Calculated properties

| crystal | space group | case | method | remark | result | measured |
|---|---|---|---|---|---|---|
| TiWNi$_6$ | P4/mmm | - | r2SCAN | - | volume per atom 11.5 Å^3/atom | - |
| PuNi$_2$Ga | Pmma | - | r2SCAN | - | highest magnetic moment on any atom 4.72 Bohr magnetons; magnetic polarization J 0.00 T; spin polarization ratio at the Fermi energy (absolute value) 0.00 %; energy by which FM order is favored over the best competing order -13 meV per magnetic atom | - |
| δ-niobium(III) nitride | - | (110) face | r2SCAN | perhaps lowered by a distortion | surface energy γ 1.83 J/m² | - |
| Pd$_4$Se | P-42$_1$c | (201) face | r2SCAN+rVV10 | - | work function Φ 4.91 eV | - |
| K2ZrSi3O9 | P63/m | - | HSE06 | - | formation energy per atom -2.94 eV per atom | formation enthalpy -4569.9 kJ/mol (wadeite, 298 K, drop-solution calorimetry) |
| colquiriite-type LiCaGaF$_6$ | - | - | HSE06 | - | net magnetization 0.00 μB per atom | - |
| In$_2$S$_3$ (diindium trisulfide) | I4$_1$md | - | G₀W₀@r2SCAN (with r2SCAN's spin-orbit coupling added) | - | minimum vertical band gap from one-shot GW with spin-orbit coupling 3.41 eV; computed E$_g$,dir − E$_g$ (G0W0+SOC) 0.00 eV | - |
| CrGe$_8$As$_7$Te$_{20}$ | Cm | - | r2SCAN+rVV10 | - | calculated density 6.27 g cm⁻³; formation energy ΔE$_{cp}$ relative to the most competing phases 33 meV/atom; atomization energy per atom 3.03 eV per atom | - |
| RbScO2 | P63/mmc | - | NEVPT2 | - | E(⁴T_2) of Cr³⁺ 1.827 eV; position of the Cr³⁺ ⁴T_1(⁴F) absorption band 2.80 eV | - |
| ordered Mg$_{0.25}$Hg$_{0.5}$Zn$_{0.25}$Te | I-42m | - | HSE06 | - | computed E$_{gap}$ 1.21 eV | - |
| Fe$_7$Ni$_5$ | Cmmm | - | r2SCAN | - | elongation of the equilibrium crystal habit 1.02; flatness of the Wulff construction 1.018; average surface energy of the equilibrium crystal shape 2.37 J/m²; formation energy at a particle size of 5 nm 0.176 eV per atom; Wulff crystal sphericity 0.95 | - |
| Sc$_4$Ni$_2$Hg$_5$ | P2/m | - | r2SCAN | - | calculated density 9.99 g cm⁻³; formation energy ΔE$_{cp}$ relative to the most competing phases -12 meV/atom; atomization energy per atom 2.96 eV per atom; electronic density of states at the Fermi level N(E$_F$) 0.56 per eV per atom | - |
| ordered Li$_2$Mg$_{0.5}$Hg$_{0.5}$ | P-3m1 | (11-20) face | r2SCAN | - | work function Φ 3.45 eV | - |
| Sc$_2$TiO$_5$ | Cmcm | - | a fit to the RPA's screening (on r2SCAN's bands) | - | reciprocal screening length 1.38 Å⁻¹ | - |
| ordered Mg$_{0.8}$Cd$_{0.2}$Ag | P4/mmm | (001) face | r2SCAN | - | work function Φ 3.99 eV | - |
| Mg4O(AsO4)2 | P21/c | - | r2SCAN | - | volume per atom 11.9 Å^3/atom | - |
| La$_3$Zn$_4$Ga$_4$ | Immm | (100) face | r2SCAN | - | work function Φ 3.46 eV | - |
| CaNi | R-3m | - | r2SCAN+rVV10 | - | bulk modulus B 35 GPa | - |
| TiNbC$_2$ | R-3m | isolated Si impurity | r2SCAN | - | enthalpy of dissolution per Si atom 2.52 eV; Si solution enthalpy at saturation 3.12 eV; relaxation volume of the Si solute -4.4 Å3 | - |
| CsCl-type ScPt | - | (111) face | r2SCAN | - | work function Φ 3.55 eV | - |
| B32 LiGa | - | - | r2SCAN | - | G-modulus 41 GPa; Young modulus 98 GPa | - |
| mullite-type Mn<sub>2</sub>YO<sub>5</sub> | - | - | r2SCAN+U | - | calculated density 5.28 g cm⁻³; formation energy ΔE$_{cp}$ relative to the most competing phases -46 meV/atom | - |
| HoSc$_2$Fe$_9$ | R-3m | (10-11) face | r2SCAN | - | surface energy γ 2.02 J/m² | - |
| ZrBr | R-3m | - | r2SCAN+rVV10 | - | elongation of the equilibrium crystal habit 1; flatness of the Wulff construction 6.01; percentage of total facet area from the dominant form in the equilibrium morphology 74 %; average surface energy of the equilibrium crystal shape 0.35 J/m²; formation energy at a particle size of 5 nm -1.069 eV per atom; Wulff crystal sphericity 0.58 | - |